Calculated properties

Calculations on In5GaS7 in P21/m with r²SCAN yield an E(VB) − E(VB−1) of 0.44 eV.

Calculations on C8H8O14P2Sn4 in P21/c with r2SCAN+rVV10 yield a dNN(H–C) of 1.09 angstrom, a dNN(C–O) of 1.25 angstrom, a dNN(P–O) of 1.53 angstrom and a dNN(Sn–O) of 2.09 angstrom.

With r²SCAN, we obtain for Ba2Pd3Ga2 in C2/m an interband part of Im ε(ω) at a photon energy of 0.5 eV of 41, an interband part of Im ε(ω) at a photon energy of 0.75 eV of 43, an interband part of Im ε(ω) at a photon energy of 1 eV of 33, an interband part of Im ε(ω) at a photon energy of 1.25 eV of 24, an interband part of Im ε(ω) at a photon energy of 1.5 eV of 18 and an interband part of Im ε(ω) at a photon energy of 2 eV of 10.

With r²SCAN, we obtain for YPdSi2 in Pnma a L* (CIELAB colour) of 77, a CIELAB red-green coordinate a* of 1, a colour coordinate b* of 5 and a C* value in CIELAB color space of 5.

Calculations on Ti12AgIn3 in P4/mmm with r²SCAN yield an ωp of 2.13 eV, an RMS Fermi velocity of 2.37 ×10⁵ m/s, a bulk resistivity × electron mean free path of 28.3 ×10⁻¹⁶ Ω m², a minimum plasma frequency of 1.70 eV, a maximum plasma frequency of 2.32 eV and a ρ × λ (best axis) of 23.6 ×10⁻¹⁶ Ω m².

With r²SCAN, we obtain for Y(SeO3)F in P21/c a number of 2p electrons per fluorine atom in filled states of 5.6 and a centre of gravity of the occupied F 2p states with respect to the top of the valence band of -3.38 eV.

With r²SCAN, we obtain for Ru2RhAl3 in Cmmm an elastic tensor component C11 of 381 GPa, an elastic tensor component C12 of 131 GPa, an elastic tensor component C13 of 146 GPa, an elastic tensor component C22 of 383 GPa, an elastic tensor component C23 of 144 GPa and an elastic tensor component C33 of 367 GPa.

With r2SCAN+rVV10, we obtain for InCl3 in R-3 an atomic volume of 26.2 A^3/atom.

Calculations on Au3SnBi3 in R-3 with r2SCAN+rVV10 yield an interband part of Im ε(ω) at a photon energy of 3 eV of 13 and an interband part of Im ε(ω) at a photon energy of 5 eV of 4.7.

Calculations on Ru2RhPt6 in C2/m with r²SCAN yield a mean atoms-in-molecules (AIM) charge on Ru of 0.35 e, a mean atoms-in-molecules (AIM) charge on Rh of 0.10 e and a mean atoms-in-molecules (AIM) charge on Pt of -0.13 e.

With r²SCAN, we obtain for Gd2CI in P63/mmc a number of 5p electrons per iodine atom in filled states of 5.2 and a centre of gravity of the occupied I 5p states with respect to the Fermi energy of -5.49 eV.

Calculations on La3PS6 in Cmc21 with r2SCAN+rVV10 yield a calculated aV (lowest direct gap) of 2.25 eV and a bulk modulus of 47.3 GPa.

Calculations on TlCuHfSe3 in Cmcm with r²SCAN yield a bulk elastic modulus of 42 GPa.

With r²SCAN, we obtain for CaScNi2Ga in Imm2 a principal EFG component Vzz at the Ga site of 7.94 ×10²¹ V/m², a Ga-site field-gradient asymmetry parameter of 0.57, a magnitude of the Ga quadrupole coupling constant of 32.8 MHz and a position of the highest-frequency peak in the gallium NQR spectrum of 17.3 MHz.

With r²SCAN, we obtain for K in Cmcm a σ_abs/V for a small spherical nanoparticle in water at λ = 400–700 nm of 89 μm²/μm³ and a σ_abs/V for a small spherical nanoparticle in water at λ = 700–1350 nm of 11 μm²/μm³.

Calculations on K2LiPuBr6 in P21/c with r2SCAN+U yield a formation energy from the elements of -1.96 eV/atom.